Formula	Space group	System	Theory	Result
ordered Mg0.5Zn0.5O	P3m1, no. 156	chlorine-on-oxygen substitution (next to 3 Mg and 1 Zn), 1 out of 18	DFT-r2SCAN	unit cell dimension a 3.307 Å; unit cell dimension c 5.210 Å; average of the 4 shortest interatomic distances from the doping site 2.395 Å; relative change in mean atomic volume 4.438 %
ordered GaP0.25As0.25Sb0.5	P3m1, no. 156	-	DFT-PBEsol	unit cell dimension a 4.115 Å; unit cell dimension c 13.57 Å
HfSnSi2O8	I-4m2	-	DFT-PBEsol	unit cell dimension a 6.552 Å; unit cell dimension c 6.012 Å
Zr4Ti4N5	P-4m2	C substituting for N (next to 2 Ti and 4 Zr), 20% C	DFT-r2SCAN	unit cell dimension a 4.448 Å; unit cell dimension c 9.034 Å; average of the 6 shortest interatomic distances from the doping site 2.223 Å; relative change in mean atomic volume 1.327 %